{"compound": "TaW2Ag", "space_group": "#225", "method": "r2SCAN", "average volume per atom [Å3/atom]": 16.7}
{"compound": "SnPtS3Te", "space_group": "#156", "method": "r2SCAN+rVV10", "average volume per atom [Å3/atom]": 23.0}